Simulation summary

At the RPBE at r²SCAN's lattice level, a magnesium-for-silicon substitution adjacent to antisite silicon on the carbon sublattice in 4H-carborundum (4H polytype, charge +4, Cs symmetry, local vibrational mode: the 2nd highest of 2 found about its light atoms, mostly of atoms other than the defect's Si, in a phonon gap) (remark: its lab check passed, but had no case like this; further local modes may be missing) shows a harmonic wavenumber of 631 cm-1.

At the PBEsol on HSE06 geometries level, a gallium-for-aluminum substitution adjacent to an interstitial copper atom in corundum (aluminum(III) oxide) (charge 0, spin 1/2, about C3 symmetry, nucleus: Ga with 3 O at 1.91 to 1.92 Å and 1 Cu at 2.10 Å, part of the defect and with the most spin) (remark: this charge is never the stable one) shows a quadrupole coupling eQVzz/h of ⁶⁹Ga of -46.9 MHz and a net spin on the atom (in its Voronoi cell) of 0.286 electrons.

At the r2SCAN level, a Zn atom (bonded to 4 O; 3.06 Å from the defect) at interstitial H (charge +1; as a hydroxyl; nearest metals Ga at 2.4 Å, Zn at 2.4 Å, Ga at 3.0 Å, Zn at 3.1 Å and Zn at 3.5 Å) in a-Ga-Zn-O (cation ratio Ga:Zn = 1:1) (remark: such values missed their lab check; a learned potential made the glass) shows a quadrupole coupling C_Q of ⁶⁷Zn of 37.5 MHz and a field-gradient asymmetry η of 0.42.

At the HSE06 level, a potassium-for-aluminum substitution in YAG (yttrium aluminium garnet) (Wyckoff 16a site, 6-fold coordinated by O, mean neighbour distance 1.92 Å) (remark: a lower state may be missing; the host's gap may be too narrow) shows a transition level above valence band (-1/-2) of 1.58 eV and a transition level below conduction band (-1/-2) of 4.70 eV.